DFT results

We ran HSE06 hybrid DFT on a neutral As self-interstitial in cubic AsIn<sub>4</sub>Sb<sub>3</sub> [P-43m] (32 atoms per supercell) and found that its net spin moment of the cell is 3 μB and its largest spin moment on one atom is 0.215 μB.

We ran GGA-PBEsol on a Cl-for-C substitution in trigonal B<sub>4</sub>C<sub>2</sub>Nb<sub>3</sub>Ta<sub>3</sub> [P-3m1] (1-in-6 replacement) and found that its density of states within about 0.4 eV of the Fermi level is 0.286 states/eV per atom.

When a sheet of Cu2TeS2Se2 [Fmm2] (2 layers) is calculated with PBE+D3(BJ), the mean distance to the nearest neighbour is 2.371 Å, the height between the outermost atoms is 8.374 Å and the mean spacing of the layers is 5.451 Å.

We ran r2SCAN meta-GGA on the (100) surface of TaNbN [P4/nmm] (6.3 Å film) and found that its density of states within about 0.2 eV of the Fermi level is 0.680 states/eV per atom.

When the (11-20) surface of Cu2AsBr [P3m1] (8.9 Å film) is calculated with GGA-PBEsol, the surface energy is 0.12 J/m2.

When a neutral vacant Mo site (site 2 of 2) in hexagonal Mo<sub>3</sub>S<sub>8</sub>Sn [P-6m2] (pure-element reservoirs, 36-atom supercell) is calculated with PET-OMAD-S (machine-learned potential) (remark: doubtful: it includes the strain energy of another functional's geometry), the formation energy is 6.27 eV.

When the CSZr<sub>2</sub> MAX phase (11-20) surface (film 8.5 angstroms in thickness) is calculated with r2SCAN meta-GGA (remark: doubtful: it includes the strain energy of another functional's geometry), the surface energy is 2.36 J/m2.

When the (111) surface of Co3Au [Pm-3m] (4.2 Å film) is calculated with GGA-PBE, the work function is 4.82 eV.

When rhombohedral AlGaN<sub>10</sub>Sc<sub>8</sub> [R-3m] is calculated with r2SCAN meta-GGA, the calculated band gap is 0.64 eV.

When tetragonal Li<sub>4</sub>SSe [P4/mmm] is calculated with HSE06@PBE, the calculated band gap is 3.84 eV.

When a N-for-O substitution (next to 3 Ga) in monoclinic AlGaO<sub>3</sub> [Cm] (5.56% N substitution) is calculated with GGA-PBE, the net spin moment of the cell is 1 μB and the largest spin moment on one atom is 0.558 μB.

When the (11-20) surface of ScGaN2 [P3m1] (10.1 Å film) is calculated with GGA-PBEsol, the electron affinity is 2.45 eV.

When the monoclinic BrPbS<sub>2</sub>Sb (1 0 0) surface [C2/m] (film 20.5 angstroms in thickness) is calculated with r2SCAN meta-GGA, the surface energy is 0.18 J/m2.

When the tetragonal CoFePd (1 1 0) surface [I4mm] (film 3.9 angstroms in thickness) is calculated with EAM (force field), the surface energy is 1.83 J/m2.

When a neutral vacant As site in zinc-blende AsIn [F-43m] (32 atoms per supercell) is calculated with GGA-PBE (remark: doubtful: the moment doesn't fit the electron count, so bands are partly filled on this k-mesh), the calculated widest gap near the Fermi level is 0.553 eV and the calculated gap between filled and empty levels is 0.000 eV. Measurements on undoped AsIn (F-43m) find a band gap of 0.35 eV (298 K).

We ran r2SCAN meta-GGA on the orthorhombic NiPdSi<sub>2</sub> (0 1 0) surface [Pmn2<sub>1</sub>] (film 10.7 angstroms in thickness) (remark: doubtful: it includes the strain energy of another functional's geometry) and found that its surface energy is 1.78 J/m2.

We ran vdW-DF-cx on trigonal Ge<sub>2</sub>SbScTe<sub>5</sub> [P3m1] and found that its calculated widest gap near the Fermi level is 0.419 eV and its calculated gap between filled and empty levels is 0.419 eV.

We ran GGA-PBEsol on a neutral N interstitial in WMo3N4 [P-6m2] (32-atom cell) and found that its largest shift of a host atom is 0.496 Å.

When the (001) surface of Ta3Ge2Si4 [C222] (13.3 Å film) is calculated with GGA-PBE (remark: doubtful), the density of states within about 0.2 eV of the Fermi level is 0.643 states/eV per atom.

We ran GGA-PBEsol on the rhombohedral HgMgSe<sub>2</sub> (11-20) surface [R3m] (film 6.4 angstroms in thickness) and found that its calculated smallest direct gap is 1.437 eV.

When the orthorhombic Au<sub>2</sub>O<sub>3</sub> (0 1 0) surface [Fdd2] (film 6.4 angstroms in thickness) is calculated with GGA-PBE (remark: doubtful: the gap is so narrow that the bands may be crossed or inverted), the calculated smallest direct gap is 0.177 eV.

When the tetragonal CuFe (1 1 0) surface [P4/mmm] (film 7.0 angstroms in thickness) is calculated with RPBE, the work function is 4.31 eV.

We ran GGA-PBE on the monoclinic CsGa<sub>2</sub>RbS<sub>4</sub> (1 0 0) surface [C2] (film 17.7 angstroms in thickness) and found that its ionization potential is 5.05 eV.

We ran GGA-PBEsol on a (100)-oriented slab of Ge<sub>2</sub>NiPd (slab thickness of about 9 Å, indexed in the ordered cell, Ni atoms nearest the surface replaced with Ir) and found that its calculated band gap is 0.00 eV.